Simulation summary

Within optB86b-vdW on r2SCAN geometries, Li migration by the vacancy mechanism in CoSi2 (Fm-3m) (on Si's site, paired with a vacancy of Si, rich limits set by the pure elements or spontaneous vacancies, ignoring other compounds) (remark: the same calculation in r2SCAN missed its lab check; an upper bound; a lower path may be missing; diffusion in real samples may be far faster) is found to have an activation energy of diffusion with equilibrium vacancies (Co-rich) of 3.05 eV and an activation energy of diffusion with equilibrium vacancies (Si-rich) of 3.72 eV. the reaction SiHOC(CH3)(CHC(CH3)(O))* → SiOC(CH3)(CHC(CH3)(O))* + H* on Mo(321) was studied in optB88-vdW//rev-vdW-DF2 (remark: not checked against measurements), where its reaction energy (each species adsorbed separately) equals -0.69 eV. Within ωB97M-V//r2SCAN+rVV10, the reaction O-H* + Hf(NEtMe)4 → O-Hf(NEtMe)3* + HNEtMe (Hf(NEtMe)4 = tetrakis(ethylmethylamido)hafnium) at a full inhibitor layer of (dimethylamino)trimethylsilane (bound by SiMe3(NMe2) + H* → SiC3H9* + C2H7N; 2.8 per nm²) on amorphous SiO2 with 4.1 OH per nm² (1.45 nm² cell) (remark: not checked against measurements; one patch of a glass that a learned potential made; the slab has a lower form) is found to have a reaction energy (from the separated reactants to the adsorbed products) of 0.28 eV. Within r2SCAN-D4//PBE0-D3(BJ), the gas-phase reaction AgCl(C2Me2) → AgCl + butyne (C2Me2: 2-butyne, butyne: 2-butyne) (remark: not checked against measurements) is found to have a bond dissociation enthalpy at 298 K of 133.1 kJ/mol. Within ωB97X-D3(BJ), the reaction of SiHCl₃ with N₂H₄ to form SiCl₃NHNH₂ and H₂ in the gas phase is found to have a reaction entropy at 298 K and 1 bar of -34.7 J/(mol K) and a zero-point contribution to the reaction enthalpy of -21.3 kJ/mol. An O atom (bonded to 1 In, 1 Ga and 1 Zn; 3.97 Å from the defect) at interstitial H (charge -1; as a hydroxyl; nearest metals Ga at 2.3 Å, Zn at 2.6 Å, In at 2.8 Å, In at 2.8 Å and Zn at 2.9 Å) in underdense amorphous InGaZnO₄ of density 5.53 g/cm³ was studied in HSE06 on r2SCAN geometries (remark: such values missed their lab check; a learned potential made the glass; it may ionize in a larger cell; metals trap two of the electrons, and in HSE06 such forms are almost never as stable as charge +1; includes a lasting rearrangement of the glass), where its quadrupole coupling C_Q of ¹⁷O equals 4.00 MHz. the reaction Ni(tmeda)Cl2(g) + 5/4 Si2H6(g) → NiSi2(s) + tmeda(g) + 1/2 SiCl4(g) + 15/4 H2(g) (tmeda: tetramethylethylenediamine) was studied in rev-vdW-DF2 (remark: this method missed its lab check, putting depositions too far uphill), where its electronic reaction energy equals -2.51 eV, its reaction free energy with each gas at 1 bar (200 °C) equals -4.35 eV, its reaction free energy with each gas at 1 bar (300 °C) equals -4.68 eV and its reaction free energy with each gas at 1 bar (400 °C) equals -5.02 eV. splitting of CHC(O)O* into co-products CO₂* and CH* on the (10-11) face of ruthenium was studied in harmonic transition-state theory on optB88-vdW//rev-vdW-DF2 (remark: the same calculation in rev-vdW-DF2 missed its lab check on barriers), where its log10 of the forward rate constant in s⁻¹ (200 °C) equals 6.4, its log10 of the forward rate constant in s⁻¹ (300 °C) equals 7.5, its log10 of the forward rate constant in s⁻¹ (400 °C) equals 8.4 and its log10 of the backward rate constant in s⁻¹ (300 °C, per site at unit coverages) equals -0.3.